Formula & Symmetry & Case & Theory & Result \\
\hline
trigonal TaNi2P2 & P-3m1 & - & GGA-PBEsol & lowest optical phonon at the zone centre (negative if imaginary) 145.5 cm⁻¹; resistivity from phonons at 300 K (in the basal plane) 24.78 μΩ cm; resistivity from phonons at 300 K (along c) 18.36 μΩ cm; electron-phonon coupling constant λ 0.454; electrons' mean free path at 300 K 4.845 nm \\
orthorhombic ordered Ga0.5Al0.5BAs2 & Amm2 & - & r²SCAN & lowest optical phonon at the zone centre (negative if imaginary) 82.52 cm⁻¹ \\
tetragonal CaFe2Si2 & I4/mmm & +2% uniaxial strain along [100], other dimensions held & r²SCAN & lowest optical phonon at the zone centre (negative if imaginary) 155.7 cm⁻¹ \\
Ge5Si2C & P3m1 & +1.5% uniaxial strain along [11-20], other dimensions held & SevenNet-0 (machine-learned potential) & lowest optical phonon at the zone centre (negative if imaginary) 51.43 cm⁻¹ \\